First-principles data

DSH predicts that FeScB₂O₆ in R3̄, No. 148 (remark: not the ground state) has a calculated Eg of 5.94 eV.

rVV10 gives PtNa₂IBr₅ in P1, No. 1 a compression modulus of 19 GPa.

MS2 predicts that Cd2LaZn3 in P6/mmm (on the lattice of Mg2LaZn3) has a N(E) within ~0.2 eV of EF of 0.404 states/eV per atom.

HSE06 predicts that YCuSn in P4/nmm has a N(E) within ~0.2 eV of EF of 0.215 states/eV per atom, an isotropic shear modulus μ (Hill approximation) of 42.63 GPa, an E_VRH of 108.2 GPa, a C11 of 139.1 GPa, a C12 of 37.80 GPa and a C13 of 54.04 GPa.

PBEsol+SOC predicts that Au₂Ta in P6/mmm, No. 191 has a compression modulus of 222 GPa.

GW (G₀W₀@r2SCAN) predicts that Ag2Ga2SeSTe2 in C2 (+1% biaxial strain in the (001) plane) has a calculated smallest valence-to-conduction band gap at the same k-point of 1.400 eV.

r2SCAN gives tetragonal platinum monosulfide a compression modulus of 145 GPa.

PET-MAD-S 1.6 (machine-learned potential) gives Sc₆As₂PS₃ in C2/m, No. 12 a compression modulus of 86 GPa.